First-principles data

gas-phase reaction ZrI3 → ZrI2 + I / CCSD(T)//PBE0-D3(BJ) (remark: not checked against measurements; a ground state's spin is unsure) / BDE at 298 K 363.6 kJ/mol
polar orthorhombic (Pca21) ZrO2 with Gd on 6.25% of the cation sites and compensating vacancies on 1.56% of the O sites, (001) film at +3% biaxial strain, one quasi-random Zr30Gd2O63 cell, single domain, axis 1 the long one and 3 along the polarization as counted from fluorite / DFT (r2SCAN) (remark: not checked against measurements) / C44 67 GPa / C55 26 GPa / C66 66 GPa
the reaction Mo(HCl)NCl4* → MoNCl4* + HCl* on Mo/N-terminated β-Mo2N(001) / rev-vdW-DF2 (remark: this method puts whole depositions too far uphill) / Δ_rE for separately adsorbed species -0.27 eV
aqueous etch step in which water breaks the Si-O bond of the Sn-silicate cluster Si(OH)3-OSn(OH)3 with the aid of H3PO4, with 3 extra explicit water molecules and 1 M etchant, via an associative route other than the lowest route identified / LC-ωPBE-D3(BJ)/SMD//B3LYP-D4 (remark: this method missed its lab check; the metal has fewer neighbors than in many solids, so may react far more easily than its film; the metal may hold too few waters; forms with a further bridge, which can be much lower, were left out) / ΔG‡ at 25 °C (maximum rise in G from the reactants or any prior minimum) 55.9 kJ/mol
Si, zinc–zinc defect pair (Zn(Si)–Zn(Si)), charge +1, spin 1/2, about C2h symmetry, nucleus: Si with 4 Si at 2.35 to 2.36 Å, 3.82 Å from the atom with the most spin, mean of 2 alike / DD-PBE0 on HSE06 geometries (remark: probably depends on the cell's size; sensitive to the k-mesh; the isotropic part lacks core polarization) / A_iso(²⁹Si) -3.21 MHz / axial component b of the ²⁹Si hyperfine tensor (A∥ = a + 2b) -2.22 MHz
AlHBr2_ads → AlHBr_ads + Br_ads on aluminum-terminated Al3Ta(110) / RPBE//rev-vdW-DF2 / activation barrier relative to the adsorbed reactant 0.54 eV / transition-state level on the energy profile, with the gas-phase reactant as zero -1.06 eV
amorphous In-Ga-Zn oxide (In:Ga:Zn = 3:1:1), In atom (neighbours O at 2.06, 2.07, 2.12, 2.12 and 2.40 Å; nearest metal Ga at 3.17 Å; 3.98 Å from the defect) at an O vacancy holding one H (charge 0; as H on metal; the missing O was bonded to 3 In and 1 Ga; nearest metals Ga at 1.6 Å, In at 2.3 Å, In at 2.5 Å, In at 3.6 Å and Ga at 3.8 Å) / DFT (r2SCAN) (remark: a learned potential made the glass; it may ionize in a larger cell; this form is never the stable one in HSE06) / s-like net spin within the atom's PAW radius 0.005 electrons / p contribution to the atom's net spin in its projector augmented-wave (PAW) sphere 0.003 electrons / atomic d spin population ρ_d within the PAW radius 0.000 electrons
reaction Cu(iPr-amd)* → Cu(CH3CH(CH2)NC(CH3)NCH(CH3)CH3)* + H* on Al-terminated θ-CuAl2(001), iPr-amd: N,N'-diisopropylacetamidinate / rev-vdW-DF2 (remark: this method missed its lab check) / activation barrier relative to the adsorbed reactant 1.45 eV / transition-state level on the energy profile, with the gas-phase reactant as zero -2.87 eV